MnCo₄Pd (space group No. 10)
functional: DFT-PBEsol
min. optical phonon freq. at Γ (imag. as negative): 94.42 cm⁻¹

Hf₂NbC₃ (space group No. 164), -0.8% [0001] uniaxial strain
functional: MACE-MPA-0 (machine-learned potential)
min. optical phonon freq. at Γ (imag. as negative): 118.3 cm⁻¹